1. N9Zr8 (space group P-3m1): r2SCAN, for its lowest face surface energy 0.45 J/m², work function 5.56 eV
2. C5Sc4Ta2 (space group C2/m): r2SCAN, for its lowest face surface energy 1.56 J/m², work function 3.68 eV
3. BiCs4NbO3Rb (space group Cmc21): r2SCAN+rVV10, for its lowest face surface energy 0.18 J/m², work function 2.13 eV
4. BaCaCo2Si2 (space group Pmma): r2SCAN, for its lowest face surface energy 0.26 J/m², work function 2.46 eV
5. Hf5Hg3N5Sc (space group P3m1): r2SCAN, for its lowest face surface energy 0.55 J/m², work function 4.49 eV
6. Ag5Sr3 (space group R-3m): r2SCAN+rVV10, for its lowest face surface energy 0.33 J/m², work function 2.66 eV
7. MoTaTe4 (space group Pmn21): r2SCAN+D4, for its lowest face surface energy 0.19 J/m², work function 5.04 eV
8. BaC3La2Si6W6 (space group P4/mmm): r2SCAN, for its lowest face surface energy 0.99 J/m², work function 1.52 eV
9. SrTh5Sb3 (space group I4/mmm): r2SCAN+rVV10, for its lowest face surface energy 0.52 J/m², work function 1.93 eV
10. B2KO6Ta (space group Cmc21): r2SCAN, for its lowest face surface energy 0.13 J/m², ionisation energy of the face 7.69 eV
11. B3O6Sn (space group Pa-3): r2SCAN, for its lowest face surface energy 0.30 J/m², ionisation energy of the face 8.08 eV
12. Bi3Ga5O12 (space group Ia-3d): r2SCAN+rVV10, for its lowest face surface energy 1.24 J/m²
13. Ge3NTi2 (space group P63/mmc): PBEsol, for its lowest face surface energy 0.54 J/m², work function 4.81 eV
14. CsRbWMo2Tc3Sb3Se3 (space group P21/m): r2SCAN+rVV10, for its lowest face surface energy 0.26 J/m², ionisation energy of the face 3.26 eV
15. Cs4RbTh10Ga24 (space group Pmm2): r2SCAN+rVV10, for its lowest face surface energy 0.11 J/m², work function 1.98 eV
16. Na2Ba4C12H7 (space group P-3m1): r2SCAN+rVV10, for its lowest face surface energy 0.38 J/m², work function 3.33 eV
17. Ba4Bi3 (space group I-43d): r2SCAN+rVV10, for its lowest face surface energy 0.51 J/m², ionisation energy of the face 2.57 eV
18. brookite TiO2 (space group Pbca): r2SCAN, for its lowest face surface energy 0.87 J/m², ionisation energy of the face 7.65 eV